According to r²SCAN+rVV10 with HSE06 band edges, Ge on As's site in SiAs4Se8 (F-43m) (in the growth that favours it most) has a formation energy (E_F = E_g/2) of 0.39 eV.

At the HSE level, Fe on Ga's site next to S on O's site in β-Ga2O3 (C2/m) (remark: Fe_Ga–S_O(+6) may not be converged; the host may rearrange around Fe_Ga–S_O(+6)) shows a defect magnetic moment μ in the q = +6 state of 5 μB.

According to r²SCAN, the (010) surface of SrAu3In3 (Pmmn) (ending in half a plane of SrAuIn over In) has a surface energy per unit area of 0.85 J m⁻².

At the r²SCAN level, AgGeLi₂ (10-11) (R-3m, #166) (terminated by a half-occupied layer of Li over Ag and Ag) shows a work function Φ of 3.35 eV.

At the HSE level, cubic double perovskite Ba₂CaMoO₆ (111) (terminated by a half-occupied layer of Ca over Ba, from the bulk band edges) shows an EA of 0.47 eV.

At the r²SCAN level, a neutral fluorine vacancy in PbFCl-type FSY (F-rich growth conditions) shows an energy of formation of 6.09 eV.

At the r²SCAN with HSE06 band edges level, a strontium vacancy in NO₃PSr₂ (Pnma, #62) (Wyckoff site 4c, atomic coordinates 0.16, 0.25, 0.58) shows an unpaired-spin count for q = -1 of 1 and an unpaired-spin count for q = -2 of 0.00.

At the r²SCAN+rVV10 with HSE06 band edges level, a gallium vacancy in ordered Ga₀.₂₅Al₀.₇₅Sb (P-43m, #215) (at the defect's most favorable μ limit) (remark: further charges may be stable) shows a formation energy at the VBM for charge state -3 of 4.40 eV.